First-principles data

Crystal & Symmetry & System & Functional & Substitution energy E$_{sub}$ [eV] \\
\hline
hexagonal Mg$_4$Pd$_2$GaAl & P$\bar{6}$m2, no. 187 & substitutional Pt on the Pd site (next to 3 Al and 8 Mg), 1 out of 8 & r²SCAN & -0.98 \\
BaYMnS4 & P21/m & Cs substituting for Ba, 1 in 4 & PET-OMat-S (machine-learned potential) & 2.31 \\